First-principles data

r2SCAN run on Y4CTe (C2/c) finished: ⟨q_Bader⟩(Y) = 1.06 e, ⟨q_Bader⟩(C) = -2.43 e, ⟨q_Bader⟩(Te) = -1.79 e
r2SCAN run on tetragonal platinum bismuth antimonide Pt7BiSb2 (I4/mmm, no. 139) (remark: metallic, and in good metals electrons carry most of the heat) finished: K/G = 5.58, v_l = 3.64 km s⁻¹, transverse sound velocity = 1.38 km s⁻¹, Debye velocity = 1.57 km s⁻¹, Debye temperature θ_D = 176 K, κ_L,min = 0.51 W/m-K
r2SCAN+rVV10 shifted to the HSE06 gap run on triclinic C15H12CrN2O2S2 (P-1, no. 2) finished: direct optical absorption onset E_onset at 1 μm⁻¹ = 3.15 eV, calculated E_onset − E_g = 0.10 eV, direct optical absorption onset E_onset at 10 μm⁻¹ = 3.43 eV, optical absorption coefficient for vertical transitions at a wavelength of 589 nm = 0.00 per μm, ideal solar cell efficiency η (thickness L = 0.5 μm, direct absorption) = 2.8 %
r2SCAN run on La6CoZnIn2 (R-3) finished: 3d-projected electron count per Zn site in the occupied bands = 9.9, E_F-referenced center of mass of the occupied Zn 3d partial DOS = -7.01 eV, 5s-projected electron count per In site in the occupied bands = 1.2, E_F-referenced center of mass of the occupied In 5s partial DOS = -5.55 eV, 5p-projected electron count per In site in the occupied bands = 2.2, E_F-referenced center of mass of the occupied In 5p partial DOS = -1.51 eV
r2SCAN with spin–orbit coupling run on rhombohedral Sn2SeCl2 (R-3m, no. 166) finished: VB spin splitting = 0.00 meV, linear-in-k valence-band spin-splitting parameter = 0.00 eV Å, energy separation of the spin-split conduction bands = 0.00 meV, linear spin-splitting coefficient of the conduction band = 0.00 eV Å
r2SCAN run on cubic Y-Cu-Ag compound Y2CuAg (Fm-3m, no. 225) finished: 4d-projected electron count per Y site in the occupied bands = 2.2, E_F-referenced center of mass of the occupied Y 4d partial DOS = -1.88 eV, 3d-projected electron count per Cu site in the occupied bands = 9.7, E_F-referenced center of mass of the occupied Cu 3d partial DOS = -3.00 eV, 4d-projected electron count per Ag site in the occupied bands = 9.7, E_F-referenced center of mass of the occupied Ag 4d partial DOS = -5.41 eV
r2SCAN run on orthorhombic Ca-Ni-Al compound Ca3Ni3Al (Cmcm, no. 63) finished: volume = 20.1 Å³/atom
r2SCAN run on tetragonal calcium magnesium rhodium arsenide Ca2MgRh4As3 (P-4m2, no. 115) finished: ħω_p (intraband, unscreened) = 3.33 eV, lowest plasmon excitation energy = 15.69 eV, quasi-static Q_LSPR (−ε_1/ε_2) at 633 nm = 0.13, solar energy absorption of an opaque layer = 43 %, T_lum (film thickness 10 nm) = 29 %, spectral width of the hyperbolic regime = 0.00 eV
r2SCAN run on cubic bismuth oxide Bi13O20 (I23, no. 197) finished: E_VBM − E_VBM(opposite spin) = 0.68 eV, energy separation between the spin-up and spin-down conduction band minima = 1.33 eV
r2SCAN+rVV10 run on monoclinic Au-Sn-Bi compound Au4Sn2Bi3 (C2/m, no. 12), Sn-119 Mossbauer data finished: δ(Sn) relative to CaSnO3 or SnO2 = 2.28 mm/s, Sn Mössbauer ΔE_Q = 0.57 mm/s, electric field gradient V_zz at Sn = -6.35 ×10²¹ V/m², asymmetry parameter η of the Sn EFG tensor = 0.70
r2SCAN run on PtSn2 (P21/c) finished: density of states at the Fermi level with spin-orbit coupling = 0.43 per eV per atom
r2SCAN run on CaLaNiAu (Amm2) finished: density of states at the Fermi level with spin-orbit coupling = 0.71 per eV per atom